DFT results

With r²SCAN, we obtain for an In atom (bonded to 5 O; 2.84 Å from the defect) at interstitial H (charge -1; as a hydroxyl; nearest metals In at 2.4 Å, In at 2.7 Å, In at 2.7 Å, In at 2.7 Å and In at 2.8 Å) in amorphous In-Zn oxide (In:Zn = 5:1) (remark: such values missed their lab check, which had only other elements; a learned potential made the glass; it may ionize in a larger cell; metals trap two of the electrons, and in HSE06 such forms are almost never as stable as charge +1) a ¹¹⁵In quadrupole coupling C_Q (eQV_zz/h) of 201 MHz and an asymmetry parameter of the nuclear quadrupole interaction of 0.62.